Computed values

An O atom (bonded to 3 In and 1 Zn; 2.69 Å from the defect) at an O vacancy with one H 2.8 Å away (charge -1; as H on metal; the missing O was bonded to 3 In; the metals nearest to the vacant site are In at 1.4 Å, Zn at 2.0 Å, Zn at 2.4 Å, In at 2.5 Å and Zn at 3.2 Å) in amorphous In-Zn oxide (In:Zn = 2:1) was studied in r2SCAN (remark: such values missed their lab check; a learned potential made the glass; the structure isn't a minimum in HSE06; it may ionize in a larger cell; metals trap two of the electrons, and in HSE06 such forms are almost never as stable as charge +1; the sign means little, as η is near 1), where its C_Q(¹⁷O) equals -2.98 MHz and its asymmetry parameter η of the electric field gradient tensor equals 0.98.
Within r2SCAN, an O atom (bonded to 2 In and 1 Ga; 3.76 Å from the defect) at interstitial H (charge -1; as H on metal; nearest metals In at 1.9 Å, In at 1.9 Å, Ga at 2.3 Å, In at 3.2 Å and Ga at 3.3 Å) in amorphous In-Ga oxide (In:Ga = 2:1) (remark: such values missed their lab check; a learned potential made the glass; usually not the lowest form at this charge) is found to have a C_Q(¹⁷O) of 4.26 MHz and an asymmetry parameter η of the electric field gradient tensor of 0.34.
An O atom (bonded to 3 Ga at 1.82 to 1.99 Å) in indium gallium oxide (amorphous, 1 In per 5 Ga) (pristine, quenched model 8) was studied in r2SCAN (remark: such values missed their lab check; a learned potential made the glass), where its C_Q(¹⁷O) equals 4.98 MHz and its asymmetry parameter η of the electric field gradient tensor equals 0.42.
An O atom (bonded to 2 In and 2 Zn; 3.00 Å from the defect) at an O vacancy holding one H (charge +1; as H on metal; the missing O was bonded to 1 In and 3 Zn; nearest metals Zn at 2.0 Å, Zn at 2.1 Å, In at 2.4 Å, Zn at 2.8 Å and Zn at 3.4 Å) in indium zinc oxide (amorphous, 1 In per 3 Zn) was studied in HSE06 on r²SCAN geometries (remark: such values missed their lab check; a learned potential made the glass), where its C_Q(¹⁷O) equals 1.49 MHz.
An O atom (bonded to 2 Ga and 1 Zn at 1.83 to 1.94 Å) in amorphous In-Ga-Zn-O (In:Ga:Zn = 1:1:2) (pristine, quenched model 8) was studied in r2SCAN (remark: such values missed their lab check; a learned potential made the glass), where its C_Q(¹⁷O) equals 5.74 MHz and its asymmetry parameter η of the electric field gradient tensor equals 0.54.
An O atom (bonded to 2 In, 1 Ga and 1 Zn; 1.82 Å from the defect) at interstitial H (charge +1; as a hydroxyl; nearest metals Ga at 2.5 Å, Zn at 2.6 Å, Zn at 2.8 Å, In at 2.9 Å and In at 2.9 Å) in amorphous In-Ga-Zn-O (In:Ga:Zn = 2:3:1) was studied in LAK on r²SCAN geometries (remark: such values missed their lab check; a learned potential made the glass), where its C_Q(¹⁷O) equals -1.77 MHz.
Within r2SCAN, an O atom (bonded to 3 In and 1 Ga; 2.73 Å from the defect) at an O vacancy holding one H (charge -1; as H on metal; the missing O was bonded to 2 In, 1 Ga and 1 Zn; nearest metals Zn at 2.0 Å, In at 2.2 Å, In at 2.3 Å, Ga at 2.5 Å and Ga at 3.3 Å) in amorphous In-Ga-Zn oxide (In:Ga:Zn = 4:1:1) (remark: such values missed their lab check; a learned potential made the glass; it may ionize in a larger cell; metals trap two of the electrons, and in HSE06 such forms are almost never as stable as charge +1) is found to have a C_Q(¹⁷O) of 2.56 MHz and an asymmetry parameter η of the electric field gradient tensor of 0.50.
Within HSE06 on r²SCAN geometries, an O atom (neighbours Ga at 1.82 Å (which has 4 O), In at 2.13 Å (6 O), In at 2.19 Å (6 O); 3.36 Å from the defect) at an O vacancy (charge +2; the missing O was bonded to 1 In and 2 Ga; nearest metals In at 2.3 Å, Ga at 2.3 Å, Ga at 2.4 Å, In at 2.9 Å and In at 3.4 Å) in amorphous In-Ga-Zn oxide (In:Ga:Zn = 3:2:1) (remark: such values missed their lab check; a learned potential made the glass; includes a lasting rearrangement of the glass; the sign means little, as η is near 1) is found to have a C_Q(¹⁷O) of 5.52 MHz and an asymmetry parameter η of the electric field gradient tensor of 0.98.
An O atom (bonded to 1 In and 2 Ga; 3.46 Å from the defect) at an O vacancy (charge 0; the missing O was bonded to 1 In and 2 Ga; nearest metals Ga at 1.3 Å, In at 1.9 Å, Ga at 2.0 Å, Zn at 3.3 Å and Ga at 3.4 Å) in amorphous In-Ga-Zn-O (In:Ga:Zn = 1:4:1) was studied in LAK on r²SCAN geometries (remark: such values missed their lab check; a learned potential made the glass), where its C_Q(¹⁷O) equals 5.02 MHz.
An O atom (neighbours Ga at 1.83 Å (which has 4 O), Ga at 1.88 Å (4 O), Zn at 2.06 Å (4 O); 2.06 Å from the defect) at an O vacancy (charge +2; the missing O was bonded to 3 Ga; nearest metals Ga at 2.1 Å, Ga at 2.1 Å, Ga at 2.6 Å, Ga at 2.8 Å and Zn at 2.9 Å) in gallium zinc oxide (amorphous, 2 Ga per 1 Zn) was studied in r2SCAN (remark: such values missed their lab check; a learned potential made the glass), where its C_Q(¹⁷O) equals 6.25 MHz and its asymmetry parameter η of the electric field gradient tensor equals 0.54.
An O atom (bonded to 1 In, 1 Ga and 2 Zn; 2.74 Å from the defect) at an O vacancy (charge +2; the missing O was bonded to 2 In and 1 Zn; nearest metals Zn at 2.4 Å, Zn at 2.6 Å, In at 2.7 Å, In at 3.0 Å and In at 3.1 Å) in amorphous In-Ga-Zn-O (In:Ga:Zn = 2:1:3) was studied in r2SCAN (remark: such values missed their lab check; a learned potential made the glass), where its C_Q(¹⁷O) equals -1.87 MHz and its asymmetry parameter η of the electric field gradient tensor equals 0.53.
Within LAK on r²SCAN geometries, an O atom (bonded to 1 Ga and 3 Zn; 2.72 Å from the defect) at interstitial H (charge -1; as H on metal; nearest metals Zn at 1.7 Å, Zn at 1.7 Å, Zn at 2.6 Å, Ga at 2.7 Å and Zn at 2.7 Å) in gallium zinc oxide (amorphous, 1 Ga per 2 Zn) (remark: such values missed their lab check; a learned potential made the glass; usually not the lowest form at this charge) is found to have a C_Q(¹⁷O) of 1.88 MHz.
Within LAK on r²SCAN geometries, an O atom (bonded to 2 Ga; to 3 Ga without the defect; 3.48 Å from the defect) at interstitial H (charge -1; as a hydroxyl; nearest metals Zn at 2.3 Å, Ga at 2.3 Å, Ga at 2.4 Å, Ga at 2.7 Å and Ga at 3.0 Å) in gallium zinc oxide (amorphous, 5 Ga per 1 Zn) (remark: such values missed their lab check; a learned potential made the glass; metals trap two of the electrons; includes a lasting rearrangement of the glass) is found to have a C_Q(¹⁷O) of -5.38 MHz.
An O atom (bonded to 3 Ga; 3.48 Å from the defect) at an O vacancy with one H 2.6 Å away (charge -1; as H on metal; the missing O was bonded to 1 Ga and 3 Zn; the metals nearest to the vacant site are Ga at 1.5 Å, Zn at 1.7 Å, Zn at 1.8 Å, Zn at 3.0 Å and Ga at 3.3 Å) in amorphous In-Ga-Zn-O (In:Ga:Zn = 1:3:2) was studied in LAK on r²SCAN geometries (remark: such values missed their lab check; a learned potential made the glass; metals trap two of the electrons, and in HSE06 such forms are almost never as stable as charge +1), where its C_Q(¹⁷O) equals 5.23 MHz.
Within HSE06 on r²SCAN geometries, an O atom (bonded to 2 In and 1 Ga at 1.81 to 2.18 Å) in amorphous In-Ga-Zn-O (In:Ga:Zn = 2:1:2) (pristine, quenched model 5) (remark: such values missed their lab check; a learned potential made the glass) is found to have a C_Q(¹⁷O) of 4.95 MHz.
Within r2SCAN, an O atom (bonded to 4 Zn at 1.94 to 2.02 Å) (the lower in coupling of 2 such) in indium zinc oxide (amorphous, 1 In per 5 Zn) (pristine, quenched model 4) (remark: such values missed their lab check; a learned potential made the glass) is found to have a C_Q(¹⁷O) of -1.52 MHz and an asymmetry parameter η of the electric field gradient tensor of 0.52.